Simulation summary

the (110) La₄Ag₃Cu surface [P4/mmm] (10.5 Å film) was studied in DFT (LDA) (remark: doubtful), where its DOS near EF (about ±0.2 eV) equals 1.089 states/eV per atom. Within DFT (PBEsol), the (010) NbCo₆Al₅ surface [Cmmm] (18.3 Å film) is found to have a DOS near EF (about ±0.2 eV) of 0.678 states/eV per atom and a largest local spin magnetic moment μ_spin of 0.000 μB. Within hybrid DFT (HSE06), the (11-20) CdIn₄Sb₄S surface [R3m] (4.5 Å film) is found to have a calculated E_gap of 1.78 eV. Within hybrid DFT (HSE06), the (100) SiGe surface [Pnnm] (11.1 Å film, hydrogen-capped) is found to have a distance between the slab's top and bottom atomic planes, not counting H of 9.690 Å and a smallest separation between two non-hydrogen atoms of 2.338 Å. A sheet of HfPtSe2Te2 [Cm] (2 layers) was studied in DFT (LDA) (remark: doubtful), where its E_vac − EF equals 5.08 eV. the (100) CaTiF₆ surface [C2/m] (8.2 Å film) was studied in HSEsol, where its calculated E_gap equals 7.04 eV. The (010) surface of CuInSTe [Cc] (12.4 Å film) was studied in r2SCAN+rVV10, where its surface formation energy equals 0.53 J/m². the (11-20) La₃N₂S surface [P-3m1] (3.8 Å film) was studied in vdW-DF3-opt1, where its DOS near EF (about ±0.2 eV) equals 0.695 states/eV per atom.